First-principles data

tetragonal Ba$_2$BiO$_3$F in P4/nmm was studied in HSE, where its calculated direct gap E$_g$,dir equals 1.894 eV.

Within GGA-PBEsol, NaInMoF6 in P312 is found to have a lowest q = 0 optical phonon frequency ν$_{opt}$ (minus sign if imaginary) of 48.57 cm^-1.